First-principles data

CH3C(CH2)NH2(a) → CH3C(CH2)NH(a) + H(a) on the Cu(111) facet; optB88-vdW//rev-vdW-DF2 (remark: the same calculation in rev-vdW-DF2 missed its lab check); ETS − EIS, with the adsorbed reactant as initial state: 1.29 eV; apparent activation energy relative to the gas-phase reactant: 0.38 eV
glassy InGaZnO4, O atom (bonded to 3 Ga and 1 Zn; 3.44 Å from the defect) at interstitial H (charge -1; as H on metal; nearest metals Zn at 1.6 Å, Zn at 1.7 Å, In at 3.2 Å, In at 3.2 Å and Ga at 3.3 Å); r2SCAN (remark: not checked against measurements; a learned potential made the glass; usually not the lowest form at this charge; without the cell's charged background, about 0.2 eV higher per unit of positive charge; with the core hole its sign may differ); initial-state oxygen 1s core-electron binding energy minus its mean value in the film without defects: 0.65 eV; initial-state O 1s core-level binding energy shift relative to the same atom in the defect-free structure: 0.04 eV
ruthenium thermal ALD on the Ru(0001) surface by alternating RuCl4 and (CH3)2NNH2 pulses, doses: 10 Pa for 2 s then 100 Pa for 10 s, with 5 s purges; a mean-field microkinetic model on r2SCAN+rVV10//rev-vdW-DF2 (worse than guessing on published processes) (remark: this model missed its lab check; the precursor may be bound too weakly, as this method favours another spin; unlimited, CVD-like growth from an endless supply of gas; the outcome rests on a by-product's vapour pressure, which is very unsure); net per-cycle Ru growth at 400 °C: 2.2 atoms/nm²
an SnS-type monolayer of SnS, at +4% strain along the armchair axis with the other axis held, relaxed from a polar start; LDA (remark: not checked against measurements); valence band edge Ev relative to the vacuum above the top surface: -4.718 eV; E_CBM w.r.t. the vacuum above the top surface: -3.533 eV
isolated neutral F–Xe atom pair, lowest electronic state found, classical scattering by the repulsive part of the potential, by centre-of-mass energy; scalar-relativistic PBE0 (remark: not checked against measurements); diffusion cross-section Q⁽¹⁾ at E = 100 eV: 3.30 Å²; diffusion cross-section Q⁽¹⁾ at E = 300 eV: 2.03 Å²; diffusion cross-section Q⁽¹⁾ at E = 1000 eV: 0.991 Å²; diffusion cross-section Q⁽¹⁾ at E = 3000 eV: 0.460 Å²
gas-phase dissociation TaEtCl4 → TaCl4 + C2H5; PBE0-D3(BJ)//ωB97X-D3(BJ) (remark: not checked against measurements); bond cleavage energy at 0 K: 2.18 eV
clean (110) surface of tungsten, surface W atom (bonded to 10 W, and to Mo and Cl of the adsorbate; 0.1 Å above the adsorbate-free surface's top heavy atom; one of 4 alike) beside the adsorbed product of the step MoCl4* → MoCl3* + Cl* (earlier: MoCl5 dissociates at its bond to Cl), coverage 0.88 per nm²; r2SCAN on r2SCAN+rVV10 geometries (remark: the product may have lower forms); Bader atomic charge q(W) in the electronic ground state: 0.15 e; Bader charge on W in the core-hole state, including the charge of the hole: -0.44 e; full span of initial-state W 4f7/2 XPS shifts within the set of like atoms (highest − lowest): 0.13 eV
the gas-phase ion-pair formation e⁻ + SiH(OEt)2 → Si(OEt)2⁺ + H⁻ + e⁻; CCSD(T)//ωB97X-D3(BJ) (remark: not checked against measurements); thermodynamic threshold (T = 0 K): 9.36 eV
PtSn4 in No. 68, r2SCAN structure, axes c < a < b; r2SCAN+SOC; ballistic conductance per unit area across the (001) plane: 0.265 ×10¹⁵ S/m²; ballistic conductance per unit area across the (100) plane: 0.246 ×10¹⁵ S/m²; ballistic conductance per unit area across the (010) plane: 0.254 ×10¹⁵ S/m²; ballistic conductance per unit area across the (110) plane: 0.253 ×10¹⁵ S/m²; ballistic conductance per unit area across the (101) plane: 0.260 ×10¹⁵ S/m²; ballistic conductance per unit area across the (011) plane: 0.277 ×10¹⁵ S/m²
interstitial C segregated to the Al3Sc(111)/α-quartz SiO2(0001) interface with O termination of the SiO2, one solute atom per 0.87 nm², matched at 3:4 surface cells, rotated by 30°, SiO2 strained by 1.7% and 1.7%; r2SCAN (remark: not checked against measurements; an idealized interface, with no sites tried inside the SiO2; the partner has distorted; a lower structure may exist; the fracture surfaces are metastable; the conductor would break within itself first; the bare oxygen-rich face may have a lower form); free-surface segregation energy (interstitial, bulk Al3Sc reference, solute on the Al3Sc fracture face, negative = binding): -1.30 eV
amorphous oxide of In and Zn in the atomic ratio 5:1, O atom (bonded to 4 In; to 3 In without the defect; 2.53 Å from the defect) at an O vacancy holding one H (charge +1; as H on metal; the missing O was bonded to 4 In; nearest metals In at 2.2 Å, In at 2.3 Å, In at 2.5 Å, In at 2.7 Å and Zn at 2.9 Å); LAK on r2SCAN geometries (remark: such values missed their lab check; a learned potential made the glass); C_Q(¹⁷O): 2.80 MHz
In-Ga-Zn oxide (amorphous, 1:3:2 metal atomic ratio), In atom (bonded to 5 O; 3.68 Å from the defect) at interstitial H (charge -1; as H on metal; nearest metals Ga at 1.6 Å, Ga at 2.5 Å, Zn at 2.8 Å, Zn at 2.9 Å and Zn at 3.4 Å); r2SCAN (remark: such values missed their lab check, which had only other elements; a learned potential made the glass; usually not the lowest form at this charge; includes a lasting rearrangement of the glass); ¹¹⁵In quadrupolar coupling constant C_Q: -316 MHz; electric-field-gradient (EFG) asymmetry η: 0.69
isolated neutral Na–Cs atom pair, lowest electronic state found, relative to the separate atoms; scalar-relativistic MP2 (remark: not checked against measurements); interaction energy ΔE_int at 1.2 Å: 53.00 eV; interaction energy ΔE_int at 1.3 Å: 38.39 eV; interaction energy ΔE_int at 1.4 Å: 28.07 eV; interaction energy ΔE_int at 1.5 Å: 20.53 eV; interaction energy ΔE_int at 1.6 Å: 14.96 eV; interaction energy ΔE_int at 1.8 Å: 7.920 eV
the reaction Ir(acac)(CO)2* + O* → Ir(acac)(CO)* + CO2* on Ir(111), acac: acetylacetonate; r2SCAN+rVV10//rev-vdW-DF2 (remark: this method puts whole depositions too far uphill); ΔE of reaction with adsorbates at infinite separation: 0.92 eV
CuAu-ordered GaAlAs2 in P-4m2, Zr on Al's site, an ordered alloy; r2SCAN with HSE06 band edges (remark: less sure for a partly filled d or f shell; this method missed its lab check); donor level (+1/0) above Ev: 1.24 eV; donor ionization energy (+1/0): 0.61 eV
amorphous hydrogenated silicon carbonitride (a-SiCN:H) containing 39 at.% hydrogen (Si36N22C28H54 model), reaction Si-C + HBr → Si-Br + H-C of one molecule with one Si-C bond, at one 1.91 Å bond picked as typical, with the attacked Si bonded to 1 N and 3 C, and the leaving C to 4 Si at angles of 99°, 102° and 108° to the bond; r2SCAN on r2SCAN+rVV10 geometries (remark: the same calculation in r2SCAN+rVV10 missed its lab check on reaction energies; the glass is a bond-switching model; the molecule splits at another bond first); ΔE_rxn (vs. free molecule + empty glass, negative = favourable): 0.69 eV
bixbyite indium(III) oxide, bromine on the oxygen site (BrO), in its lowest form at each charge; DD-r2SCAN (remark: the supercell may bias an open shell's anisotropy; not checked against measurements); lowest (most negative or least positive) strain derivative of the formation energy among defect orientations, (001) biaxial tension, charge state +2, Fermi level at the valence band maximum: -255 meV/%; (dE_f/dε_∥)_max over orientations, (001) biaxial strain, tension positive, q = +2, EF = E_VBM: -101 meV/%; dE_f/dε for uniaxial stress ∥ [110] (ε > 0 in tension, q = +2, EF = E_VBM, min. over orientations): -128 meV/%; maximum strain derivative of the defect formation energy over orientations, uniaxial tension along [110], charge state +2, Fermi level at the VBM: -29 meV/%
HCOO(a) → CO2(a) + H(a) on the Ni(111) facet; rev-vdW-DF2; C-H bond length in the transition state (breaking bond): 1.56 Å; abs(ν_imag) at the TS, rigid slab: 696 cm^-1; net QTAIM charge on the adsorbate in the transition state: -0.78 e; zero-point vibrational energy correction to the forward reaction barrier: -0.18 eV
reaction MoO(PhEt)* → Mo(PhEt)* + O* on Mo(110), PhEt: ethylbenzene; harmonic transition-state theory on RPBE//rev-vdW-DF2 (remark: the saddle has no imaginary mode on a rigid slab); log10(k1/s⁻¹), forward step, T = 200 °C: 6.3; log10(k1/s⁻¹), forward step, T = 300 °C: 7.5; log10(k1/s⁻¹), forward step, T = 400 °C: 8.3; common logarithm of the rate constant of the back reaction in s⁻¹ per site, at 300 °C and unit coverages: 5.2
amorphous SiO2 with 4.1×10¹⁴ OH/cm², reaction Mo(CO)6 → Mo(CO)5* + CO at a full inhibitor layer of 2,2,6,6-tetramethyl-3,5-heptanedione (enol) (bound by Hthd + OH* → C11H19O2* + H2O; 1.4 per nm²), less one molecule per cell,, 1.45 nm² cell, gas at 10 Pa; transition-state theory on HSE06-D3(BJ)//r2SCAN+rVV10 (remark: not checked against measurements; from a constrained structure, not a true saddle; one patch of a glass that a learned potential made; the slab has a lower form; with estimated vibrations); log10 of the net turnover frequency in s⁻¹ at 150 °C, neglecting competing reactions: -8.4; log10 of the net turnover frequency in s⁻¹ at 250 °C, neglecting competing reactions: -6.9; log10 of the net turnover frequency in s⁻¹ at 350 °C, neglecting competing reactions: -5.8
germanium dangling bond with two Ge neighbors and one O neighbor, near the interface between Ge(001) and SiO2, 0.6 Å into the Ge from interface 1, total charge +1, reaction: Ge-H + H in a bond of the channel → bare Ge + H2; HSE06 (remark: one path at one site in one model; an end point may not be fully relaxed; not checked against measurements); initial-state energy EIS referenced to an isolated neutral DB, H2(g) and a hole at the germanium valence band edge: 0.03 eV
molybdenum disilicide in No. 139, ruthenium on the molybdenum site (RuMo); PBEsol + defect scattering theory (remark: not checked against measurements; only the initial slope, as a whole at.% may add far less; may not be converged with the cell's size); direction-averaged residual resistivity per atomic percent in the dilute limit: 77.8 μΩ cm per at.%
SnO2:Ta (P42/mnm, 3.12% of Sn sites, [Ta] = 8.6×10²⁰ cm⁻³), periodic array of neutral dopants, at the undoped r2SCAN lattice; r2SCAN (remark: not checked against measurements); average relative change in lattice parameter for an unconstrained cell: 0.160 %; (c − c₀)/c₀ expected on cell optimisation: 0.154 %; basal-plane strain upon cell relaxation: 0.163 %; solute lattice expansion coefficient (linear strain per solute number density): 1.86 Å³; calculated bandgap shift caused solely by the dopants' lattice strain: -0.055 eV
amorphous In-Ga-Zn oxide (In:Ga:Zn = 1:2:1), In atom (bonded to 6 O at 2.08 to 2.48 Å), defect-free, quenched sample 4; r2SCAN (remark: such values missed their lab check, which had only other elements; a learned potential made the glass); ¹¹⁵In quadrupolar coupling constant C_Q: 215 MHz; electric-field-gradient (EFG) asymmetry η: 0.75
hexagonal wurtzite Zn0.67Mg0.33O with 8.33% anion-site Se doping, stress-free, one quasi-random Zn32Mg16O44Se4 cell; r2SCAN+rVV10; density: 4.890 g/cm3; effective polar phonon frequency (⊥ c): 416 cm^-1; effective IR-active phonon frequency for E ∥ c: 381 cm^-1
glassy Ga2O3, O atom (bonded to 3 Ga at 1.85 to 1.91 Å) (the lower in coupling of 2 such), defect-free, quenched sample 1; LAK on r2SCAN geometries (remark: such values missed their lab check; a learned potential made the glass); C_Q(¹⁷O): 4.90 MHz
H-terminated Si(110) (one H per top Si atom) with 1.6 HF per nm² adsorbed, removal of one surface atom as SiHF2(g), 1.25 nm² cell; r2SCAN+rVV10 (remark: not checked against measurements; a rebuilt layer, which a real surface needn't reach; an upper bound); removal energy at the easiest site found, with any ligands taken from the surface: 2.97 eV
ZB GaN:Ca (Ca on 6.25% of cation sites, compensating V_N on 2.08% of N sites), stress-free, one quasi-random Ga45Ca3N47 cell; HSE06 on r2SCAN+rVV10 geometries (remark: this method missed its lab check); calculated E_gap (counting any defect levels): 1.25 eV
gas-phase dissociation InCl3(PMe3) → InCl2(PMe3) + Cl; ωB97M-V//ωB97X-D3(BJ) (remark: not checked against measurements); bond cleavage energy at 0 K: 4.06 eV
dissociation step *SiCl3CH3 → *CH3 + *SiCl3 on the (111) facet of NiSi terminated by both Ni and Si; optB88-vdW//rev-vdW-DF2 (remark: not checked against measurements); ΔE of reaction with adsorbates at infinite separation: -1.16 eV
In-Ga-Zn oxide (amorphous, 5:1:3 metal atomic ratio), O atom (bonded to 3 In and 1 Zn at 2.08 to 2.15 Å), defect-free, quenched sample 4; r2SCAN with semicore states (remark: such values missed their lab check; a learned potential made the glass); C_Q(¹⁷O): 1.70 MHz
amorphous Si3N4 with 4.3 NH2 and 4.3 NH per nm², bis(cyclopentadienyl)dihydridomolybdenum adsorbed on a full inhibitor layer of acetylacetone (enol) (bound by Hacac + NH2* → C5H7O2* + NH3; 3.4 per nm²), less one molecule per cell,, 1.16 nm² cell; transition-state theory on optB88-vdW//r2SCAN+rVV10 (remark: not checked against measurements; one patch of a glass that a learned potential made; the slab has a lower form; with estimated vibrations); Ea(molecular desorption, 250 °C) in the Arrhenius rate law: 0.81 eV; decadic logarithm of the molecular desorption rate constant in s⁻¹ at 150 °C: 7.3; decadic logarithm of the molecular desorption rate constant in s⁻¹ at 250 °C: 9.2; decadic logarithm of the molecular desorption rate constant in s⁻¹ at 350 °C: 10.4